First-principles data

formula  space group  method  remark  energy of mixing from BaZnBO3F and BaMgBO3F in the P-6 structure [meV/atom]
Ba₃Mg₂ZnB₃O₉F₃  R3, no. 146  rSCAN  doubtful: it includes the strain energy of another functional's geometry  -1.570